Simulation summary

When a free-standing (101) film of 5 cation layers cut from tetragonal (P42/nmc) HfO2 (indexed on a 3.6 × 3.6 × 5.2 Å cell, with 6 H2O taken up on each face per 45 Å² cell) is calculated with r²SCAN+rVV10 (remark: not checked against measurements), the surface stress along the cell's 7.13 Å edge (positive if tensile) is -0.96 N/m, the surface stress perpendicular to the cell's 7.13 Å edge (positive if tensile) is 1.42 N/m and the magnitude of the shear surface stress along the cell's 7.13 Å edge is 0.20 N/m.